Q: What does r2SCAN+U give for Li3FeAl2O6 (Pna21)?
A: The bulk modulus K is 95 GPa.

Q: What does DFT-r2SCAN give for ScPt2In2 (Pmmn)?
A: The bulk modulus K is 119 GPa.

Q: What does DFT-r2SCAN give for Na15AuMo8O32 (C2/m)?
A: The bulk modulus K is 57 GPa.

Q: What does r2SCAN+rVV10 give for NaNbSeS (P63mc)?
A: The bulk modulus K is 78 GPa.

Task: estimate the DFT-r2SCAN result for Mn3Rh4Pd2Ga2Ge (P21/m).
Answer: bulk modulus K 176 GPa

Q: What does r2SCAN+D4 give for Ga2GeS2 (P-3m1)?
A: The bulk modulus K is 37 GPa.

Q: What does DFT-r2SCAN give for Sr3(BO3)2 (R-3c)?
A: The bulk modulus K is 79 GPa.

Q: What does r2SCAN+rVV10 give for Cs2MnAl(CN)6 (Fm-3m)?
A: The bulk modulus K is 87 GPa.

Task: estimate the DFT-r2SCAN result for ZrGa2Al (P4/mmm).
Answer: bulk modulus K 105 GPa

Q: What does r2SCAN+rVV10 give for Hf10Ta2Be4HgSi8Te4 (C2/m)?
A: The bulk modulus K is 52 GPa.

Q: What does r2SCAN+rVV10 give for Nd7B8C8Te2SeS2 (P1)?
A: The bulk modulus K is 108 GPa.

Task: estimate the r2SCAN+rVV10 result for Sr3Nb2O7 (I4/mmm).
Answer: bulk modulus K 162 GPa